Simulation summary

Compound	Space group	Case	Theory	Mean nearest-neighbor separation [Å]	Average nearest-neighbor distance at the 4-coordinate Cd site [Å]
ordered Mg0.4Cd0.6S0.8Se0.2	Imm2	cell parameters taken from Mg2Zn3S4Se	r2SCAN meta-GGA	2.377	2.443